Simulation summary

* CuAu-type In0.5Ga0.5As: HSE06 theoretical minimum direct band gap 0.62 eV, theoretical band gap including spin-orbit coupling 0.49 eV, density ρ 5.42 g/cm3, ΔE vs. competing phases 22 meV per atom; vs measured: In0.5Ga0.5As (alloy): band gap 0.8 eV (polycrystal, 100 K, direct, n = 5e16 to 2.5e18 cm-3, photoconductivity); In0.5Ga0.5As (alloy, F-43m): band gap 0.81 eV
* Pd4Mn (I4/m, no. 87): r²SCAN heat of formation -0.3 eV/atom
* BeCd3Te4 (P-43m, no. 215): r²SCAN maximum directional lattice thermal conductivity at room temperature from the Boltzmann transport equation with r2SCAN 4.71 W/(m·K)
* stannite Cu2ZnSiTe4 (I-42m), temperature: 300: HSE06 lattice contribution to the thermal conductivity at room temperature, maximum over all directions (Boltzmann transport, HSE06) 7.75 W/(m·K), average isotopically pure lattice thermal conductivity at room temperature (BTE, HSE06) 7.37 W/(m·K), τ_4ph⁻¹/τ_tot⁻¹ for heat-carrying phonons at room temperature (HSE06, Boltzmann equation) 15.0 %, cutoff MFP giving half of the total lattice thermal conductivity at room temperature by the BTE with the HSE06 hybrid functional 127.0 nm, a-axis lattice thermal conductivity at room temperature (BTE, HSE06) 7.75 W/(m·K), lattice thermal conductivity along the b axis at room temperature from the Boltzmann transport equation with HSE06 7.75 W/(m·K)